Calculated properties

Q: What does PBEsol give for Au diffusion along the Σ11 [1-10] symmetric tilt boundary with a (113) boundary plane in fcc Cu (remark: the same calculation in r2SCAN missed its lab check)?
A: The substitutional gold energy relative to the most stable gold state there is 0.00 eV and the energy of substitutional Au paired with an Cu-site vacancy, relative to the lowest-energy Au state there is 0.91 eV.